Calculated properties

Q: What does r2SCAN+rVV10 give for hexagonal rubidium magnesium fluoride?
A: The K0 is 69 GPa.